DFT results

| crystal | space group | functional | remark | formation energy [eV/atom] | experiment |
|---|---|---|---|---|---|
| V3AlN2 | P63/mmc | r2SCAN meta-GGA | - | -0.96 | - |
| C<sub>6</sub>H<sub>10</sub>BrNPbS<sub>2</sub> | P-1 | DFT-LDA | doubtful: it includes the strain energy of another functional's geometry | -0.27 | - |
| NbIrCo | P6<sub>3</sub>/mmc | BEEF-vdW | - | -0.40 | - |
| GeSc2HfO6 | P-6m2 | DFT (PBEsol) | - | -2.84 | - |
| NbS2H | R3m | rMS-RPBEl | doubtful: it includes the strain energy of another functional's geometry | -0.75 | - |
| CsRbNaYCl<sub>6</sub> | F-43m | r2SCAN meta-GGA | - | -2.44 | - |
| CoPt<sub>2</sub>Cu<sub>2</sub> | P-3m1 | AM05 | doubtful: it includes the strain energy of another functional's geometry | -0.05 | - |
| Zn<sub>3</sub>Hg<sub>5</sub>Se<sub>4</sub>Te<sub>4</sub> | Cm | TPSS | doubtful: it includes the strain energy of another functional's geometry | -0.26 | - |
| Ba<sub>6</sub>Pt<sub>5</sub>O<sub>15</sub> | R32 | r2SCAN meta-GGA | - | -1.79 | - |
| Pt<sub>3</sub>NiGe<sub>4</sub> | Pm | PET-OMat-S (machine-learned potential) | - | -0.42 | - |
| Ba<sub>2</sub>SnZr<sub>3</sub>O<sub>9</sub> | P4/mmm | LAK | doubtful: it includes the strain energy of another functional's geometry | -3.29 | - |
| Sc<sub>3</sub>Pd<sub>2</sub>Al<sub>3</sub>Ga | P-6 | vdW-DF-C09 | - | -0.81 | - |
| LuSe<sub>3</sub> | Cmcm | rev-vdW-DF2 | - | -1.15 | - |
| Ti<sub>4</sub>CoHg | P4/mmm | r2SCAN meta-GGA | - | -0.21 | - |
| HfTiSn<sub>2</sub>Se<sub>8</sub> | P-1 | r2SCAN meta-GGA | doubtful: it includes the strain energy of another functional's geometry | -0.86 | - |
| RuNiPt5Al | Pmm2 | DFT (PBEsol) | - | -0.23 | - |
| K<sub>2</sub>LiAgBr<sub>2</sub>Cl<sub>2</sub> | Pmm2 | r2SCAN meta-GGA | doubtful: it includes the strain energy of another functional's geometry | -1.67 | - |
| stillwellite-type CaBPO<sub>5</sub> | - | mBEEF | - | -2.97 | - |
| HfTa<sub>3</sub>V<sub>4</sub> | P4/mmm | TPSS | doubtful: it includes the strain energy of another functional's geometry | 0.08 | - |
| Fe12NiPd3 | Pm-3m | HSE06 hybrid DFT | doubtful: it includes the strain energy of another functional's geometry | -0.11 | - |
| AsS | C2/c | PBEsol+D3 | doubtful: it includes the strain energy of another functional's geometry | -0.15 | formation enthalpy -31 kJ/mol, or -0.161 eV/atom (β, 298.15 K) |
| SiBi<sub>4</sub>Se<sub>7</sub> | P-3m1 | DFT-LDA | - | -0.29 | - |
| Sc5PtAu4 | P4/mmm | DFT-LDA | doubtful: it includes the strain energy of another functional's geometry | -0.93 | - |
| Au<sub>3</sub>Cd<sub>2</sub>AsO<sub>6</sub> | C2/m | r2SCAN+D3(BJ) | - | -0.85 | - |
| FePb<sub>2</sub>C<sub>6</sub>As<sub>6</sub> | P-31m | DFT-LDA | doubtful: it includes the strain energy of another functional's geometry | 1.22 | - |
| PdSe<sub>2</sub> | P6<sub>3</sub>/mmc | r2SCAN+D3(BJ) | - | -0.03 | - |
| Na<sub>3</sub>AsS<sub>4</sub> | I-43m | DFT (PBEsol) | - | -0.78 | - |
| GaIn<sub>4</sub>As<sub>2</sub>Sb<sub>3</sub> | I-4m2 | r2SCAN meta-GGA | - | -0.26 | - |
| B<sub>2</sub>GaAl<sub>2</sub>N<sub>5</sub> | I-4m2 | PET-OMat-S+D3(BJ) (machine-learned potential) | - | -0.99 | - |
| SrNi<sub>2</sub>Sn<sub>2</sub> | I4/mmm | DFT-LDA | doubtful: it includes the strain energy of another functional's geometry | -0.43 | - |
| CuHg<sub>2</sub>GaS<sub>4</sub> | Aem2 | BEEF-vdW | doubtful: it includes the strain energy of another functional's geometry | -0.33 | - |
| Al<sub>2</sub>ZrO<sub>5</sub> | Cmcm | DFT-LDA | - | -3.52 | - |